With r2SCAN+rVV10//rev-vdW-DF2, we obtain for *NH2NH → *NHNH + *H on Ru(0001) predosed with oxygen to 11.8 atoms nm⁻² (lateral cell area: 1.02 nm²) (remark: the same calculation in rev-vdW-DF2 missed its lab check on clean surfaces' barriers) an activation energy from the adsorbed reactant of 1.80 eV, a reverse barrier referenced to the products adsorbed separately of 0.75 eV and a ΔΔE_TS (covered − clean, each vs. gas phase) of 0.99 eV.